Compound; Symmetry; Method; Remark; Result
Ni2Pt2Zn3; C2/m; r2SCAN meta-GGA; -; "width of the hyperbolic region 0.00 eV; mean ε2 over 800–2500 nm (interband only, no Drude term) 38"
Co3In4; R-3m; r2SCAN meta-GGA; -; maximum integrated spin magnetization within an atomic sphere 1.40 μB
ErPd2Ge; Pnma; r2SCAN meta-GGA; -; "palladium electric field gradient (V_zz) -5.39 ×10²¹ V/m²; Pd-site field-gradient asymmetry parameter 0.49; magnitude of e²qQ/h at the Pd site 86.0 MHz; max. NQR freq. (Pd) 24.7 MHz; germanium electric field gradient (V_zz) 5.32 ×10²¹ V/m²; Ge-site field-gradient asymmetry parameter 0.60"
La2PtGa8; P4/mmm; r2SCAN meta-GGA; -; resistivity–mean free path product along the worst axis 37.2 ×10⁻¹⁶ Ω m²
Fe3Ir; P63/mmc; r2SCAN meta-GGA; -; net magnetic moment μ 0.00 Bohr magnetons per atom
La6Ru2Au; C2/m; r2SCAN meta-GGA; -; resistivity–mean free path product along the worst axis 19.6 ×10⁻¹⁶ Ω m²
Ca3Pt2Ge4; C2/m; r2SCAN meta-GGA; -; "reflection dip wavelength λ_dip 490 nm; reflectance R(λ_dip) 44 %"
Rb2FeNpO6; Fm-3m; r2SCAN+U; -; cell volume per atom 13.9 Å3/atom
CsRb2InSb2; Ibam; r2SCAN+rVV10; -; "⟨V_Bader⟩(Cs) 42.5 Å³; ⟨V_Bader⟩(Rb) 34.0 Å³; ⟨V_Bader⟩(In) 25.8 Å³; ⟨V_Bader⟩(Sb) 59.4 Å³"
VW4Cr5; P4/mmm; r2SCAN meta-GGA; -; net magnetic moment μ 0.10 Bohr magnetons per atom
SrRhGa4; Cmcm; r2SCAN meta-GGA; -; "number of 4d electrons per rhodium atom in filled states 8.4; centroid of the occupied Rh 4d PDOS (E_F = 0) -2.64 eV; number of 4s electrons per gallium atom in filled states 1.2; centroid of the occupied Ga 4s PDOS (E_F = 0) -5.99 eV; number of 4p electrons per gallium atom in filled states 2.1; centroid of the occupied Ga 4p PDOS (E_F = 0) -2.89 eV"
Cs2Te5; Cmcm; r2SCAN+rVV10; -; "shortest Te–Te distance 2.77 angstrom; minimum cesium–tellurium bond distance d_min 3.86 angstrom"
Ti2FeNiRh2Al2; P-4m2; r2SCAN meta-GGA; -; "magnitude of e²qQ/h at the Al site 1.07 MHz; max. NQR freq. (Al) 0.291 MHz"
ScTiW2C3; Cm; r2SCAN meta-GGA; -; "Im ε_inter at ħω = 3 eV 14; Im ε_inter at ħω = 5 eV 11"
NiPdSi2; P21/m; r2SCAN meta-GGA; metallic, and in good metals electrons carry most of the heat; "Wiedemann–Franz estimate of κ_e at T = 300 K 47 W m⁻¹ K⁻¹; K/μ 2.37; v_l 6.27 km s⁻¹; shear wave velocity 3.26 km s⁻¹; Debye velocity 3.64 km s⁻¹; Debye temperature θ_D 457 K; κ_ph,min 1.3 W m⁻¹ K⁻¹"
C14H9MnO7; P-1; r2SCAN+SOC; -; "valence-band spin-splitting energy 0.00 meV; valence-band spin-splitting coefficient α 0.00 eV Å; magnitude of the conduction-band spin splitting 0.00 meV; spin-splitting strength α in the conduction band 0.00 eV Å"